{"compound": "Co3Ni8 (100)", "space_group": "C2/m, #12", "system": "11.3 Å slab", "method": "HSEsol", "DOS within ~0.2 eV of EF [states/eV per atom]": 0.227, "near-EF spin polarization [%]": -0.33, "largest single-site spin moment (m_max) [Bohr magnetons]": 2.227}
{"compound": "LaNiCuSi2 (100)", "space_group": "I-4m2, #119", "system": "6.1 Å slab", "method": "r²SCAN", "DOS within ~0.2 eV of EF [states/eV per atom]": 0.656}
{"compound": "MnFe2CoPt2", "space_group": "P4mm, #99", "method": "GGA-PBEsol", "remark": "doubtful", "DOS within ~0.2 eV of EF [states/eV per atom]": 1.140, "near-EF spin polarization [%]": -27.34, "largest single-site spin moment (m_max) [Bohr magnetons]": 2.751}
{"compound": "FeSi-type PdGa (001)", "system": "7.3 Å slab", "method": "r²SCAN+D3(BJ)-ATM", "DOS within ~0.2 eV of EF [states/eV per atom]": 0.323}
{"compound": "Cr2AlC", "space_group": "R3m", "method": "DFT-LDA", "DOS within ~0.2 eV of EF [states/eV per atom]": 0.832, "average electron speed at the Fermi level [10⁵ m/s]": 2.549}
{"compound": "ScZr4In (010)", "space_group": "Cmmm, #65", "system": "7.1 Å slab", "method": "GGA-PBEsol", "DOS within ~0.2 eV of EF [states/eV per atom]": 1.806}
{"compound": "Zr2Ga", "space_group": "P6_3/mmc, #194", "method": "r²SCAN", "DOS within ~0.2 eV of EF [states/eV per atom]": 0.879}
{"compound": "rhombohedral samarium oxide fluoride", "method": "HLE17", "DOS within ~0.2 eV of EF [states/eV per atom]": 0.850, "near-EF spin polarization [%]": 100, "largest single-site spin moment (m_max) [Bohr magnetons]": 5.095}
{"compound": "HfTa5Mo4", "space_group": "P4/mmm", "system": "(110) surface, 6.8 Å film", "method": "HSE12", "DOS within ~0.2 eV of EF [states/eV per atom]": 0.687}
{"compound": "BeCu (110)", "space_group": "Pm-3m, #221", "system": "15.1 Å slab", "method": "r²SCAN+D4", "DOS within ~0.2 eV of EF [states/eV per atom]": 0.281}
{"compound": "HfZr3N2", "space_group": "Amm2", "system": "(010) surface, 15.2 Å film", "method": "HSEsol", "DOS within ~0.2 eV of EF [states/eV per atom]": 0.435}
{"compound": "Ti2CrCN2", "space_group": "Immm", "method": "GGA-PBEsol", "DOS within ~0.2 eV of EF [states/eV per atom]": 0.441, "near-EF spin polarization [%]": 15.56, "polycrystalline shear modulus in the Voigt-Reuss-Hill approximation [GPa]": 183.9, "polycrystalline Young's modulus (Hill) [GPa]": 449.8, "largest single-site spin moment (m_max) [Bohr magnetons]": 1.789, "polycrystalline Poisson's ratio ν (Hill average)": 0.223}
{"compound": "VMo6 (0001)", "space_group": "R-3m, #166", "system": "12.6 Å slab", "method": "HSE", "DOS within ~0.2 eV of EF [states/eV per atom]": 0.669}
{"compound": "Ca3Pd2Ga3Ge", "space_group": "P-62m, #189", "method": "GGA-PBEsol", "remark": "doubtful", "DOS within ~0.2 eV of EF [states/eV per atom]": 0.384}
{"compound": "TiSbTe", "space_group": "Immm", "system": "(100) surface, 11.1 Å film", "method": "HSE", "DOS within ~0.2 eV of EF [states/eV per atom]": 0.368}
{"compound": "Rh2InP (100)", "space_group": "Pmmn, #59", "system": "7.1 Å slab", "method": "HISS", "DOS within ~0.2 eV of EF [states/eV per atom]": 0.259}
{"compound": "PtNi3Si4", "space_group": "P21/m", "system": "(010) surface, 6.8 Å film", "method": "HSE", "DOS within ~0.2 eV of EF [states/eV per atom]": 0.296}
{"compound": "MgPd6Zn5 (010)", "space_group": "Cmmm, #65", "system": "18.4 Å slab", "method": "GGA-PBEsol", "DOS within ~0.2 eV of EF [states/eV per atom]": 0.313}
{"compound": "W4Mo", "space_group": "I4/m", "system": "(100) surface, 10.6 Å film", "method": "r²SCAN+rVV10", "DOS within ~0.2 eV of EF [states/eV per atom]": 0.649}
{"compound": "Sr4Sb2N", "space_group": "I4/mmm", "system": "(100) surface, 5.0 Å film", "method": "r²SCAN+SOC", "remark": "doubtful", "DOS within ~0.2 eV of EF [states/eV per atom]": 0.983}
{"compound": "Sc3Pt2", "space_group": "P-3m1", "system": "(10-10) surface, 11.8 Å film", "method": "SCAN+rVV10", "DOS within ~0.2 eV of EF [states/eV per atom]": 0.756}
{"compound": "Cs2NaTiBr6", "space_group": "Fm-3m, #225", "method": "GGA-PBEsol", "DOS within ~0.2 eV of EF [states/eV per atom]": 0.716, "near-EF spin polarization [%]": 100, "polycrystalline shear modulus in the Voigt-Reuss-Hill approximation [GPa]": 10.44, "polycrystalline Young's modulus (Hill) [GPa]": 26.56, "stiffness matrix element C11 [GPa]": 38.48, "stiffness matrix element C12 [GPa]": 9.85}
{"compound": "ZrCo4Ge6", "space_group": "I-42m", "system": "(001) surface, 4.3 Å film", "method": "DFT-LDA", "DOS within ~0.2 eV of EF [states/eV per atom]": 0.633}
{"compound": "Zr3PtCu2Al3", "space_group": "P-62m", "system": "(10-10) surface, 11.4 Å film", "method": "r²SCAN", "DOS within ~0.2 eV of EF [states/eV per atom]": 0.601}
{"compound": "Pt5Cu4 (100)", "space_group": "I4/mmm, #139", "system": "16.1 Å slab", "method": "GGA-PBEsol", "DOS within ~0.2 eV of EF [states/eV per atom]": 0.952}
{"compound": "Y4TaN5 (110)", "space_group": "I4, #79", "system": "21.1 Å slab", "method": "HSE", "DOS within ~0.2 eV of EF [states/eV per atom]": 0.278}
{"compound": "Ca3La2", "space_group": "R-3m, #166", "method": "GGA-PBEsol", "DOS within ~0.2 eV of EF [states/eV per atom]": 1.378, "polycrystalline shear modulus in the Voigt-Reuss-Hill approximation [GPa]": 10.29, "polycrystalline Young's modulus (Hill) [GPa]": 26.62, "stiffness matrix element C11 [GPa]": 40.82, "stiffness matrix element C12 [GPa]": 17.37, "stiffness matrix element C13 [GPa]": 7.81}
{"compound": "YRuRhSn", "space_group": "F-43m, #216", "method": "rMGGAC", "DOS within ~0.2 eV of EF [states/eV per atom]": 0.138}
{"compound": "Hf3VS2Se6", "space_group": "Cm, #8", "system": "freestanding sheet, 2-layer", "method": "r²SCAN+D3(BJ)", "DOS within ~0.2 eV of EF [states/eV per atom]": 0.201, "near-EF spin polarization [%]": 70.89, "largest single-site spin moment (m_max) [Bohr magnetons]": 1.292}
{"compound": "AuGa2", "system": "(111) thin film, slab thickness of about 10 Å", "method": "rSCAN", "DOS within ~0.2 eV of EF [states/eV per atom]": 0.417}
{"compound": "TaCo4Al3", "space_group": "I4/mmm", "system": "(100) surface, 10.2 Å film", "method": "r²SCAN", "DOS within ~0.2 eV of EF [states/eV per atom]": 0.415, "near-EF spin polarization [%]": 23.10, "largest single-site spin moment (m_max) [Bohr magnetons]": 1.128}
{"compound": "ZrTi3N4", "space_group": "I4/mmm", "system": "(100) surface, 4.3 Å film", "method": "r²SCAN", "remark": "doubtful", "DOS within ~0.2 eV of EF [states/eV per atom]": 0.503}